Computed values

Crystal & Case & Theory & Remark & Integrated s spin density within the atom's PAW sphere [electrons] & p component of the local spin magnetization in the PAW sphere [electrons] & d component of the site-projected spin magnetisation (PAW sphere) [electrons] \\
\hline
amorphous InGaZnO4 & In atom (neighbours O at 2.05, 2.07, 2.14, 2.15 and 2.27 Å; nearest metal Ga at 3.04 Å; 5.32 Å from the defect) at an O vacancy (charge +1; the missing O was bonded to 2 In and 1 Ga; nearest metals In at 1.9 Å, In at 2.0 Å, Ga at 2.6 Å, Ga at 2.7 Å and In at 3.5 Å) & LAK on r2SCAN geometries & a learned potential made the glass & 0.004 & 0.004 & 0.001 \\